DFT results

* ThTe$_2$I$_2$(11$\bar{2}$) surface in #12, top layer TeI, then Th, from the bulk band edges: r2SCAN+rVV10 electron affinity 4.5 eV
* BaMgBiF in P4/nmm, (101) surface, ending in Bi over MgF, from the bulk band edges: r2SCAN+rVV10 electron affinity 3.2 eV
* Sr4Te3S in P2/c, (010) surface, ending in 2 Te over 2 Sr, from the bulk band edges: r2SCAN+rVV10 electron affinity 2.8 eV
* Ag2InBSe4 in I-4, (102) surface, ending in Se over Ag2InBSe2, from the bulk band edges: r²SCAN electron affinity 4.7 eV
* zhangpeishanite (barium fluoride chloride), (101) surface, top layer Cl, then F, from the bulk band edges: HSE06 electron affinity 1.3 eV
* ordered AgGa$_{0.5}$Al$_{0.5}$S$_2$(101) surface in #82, top layer Ag, then S, Ag, S and Al, from the bulk band edges: HSE06 electron affinity 3.7 eV
* Mg$_2$NiTa$_2$O$_8$ (magnesium nickel tantalum oxide) in #15, (001) surface, top layer half a layer of O, then O, half a layer of O and O, from the bulk band edges: r2SCAN+U electron affinity 3.4 eV
* pyrite-type platinum diphosphide(110) surface, top layer P, then Pt$_2$P$_2$, from the bulk band edges: HSE06 electron affinity 4.0 eV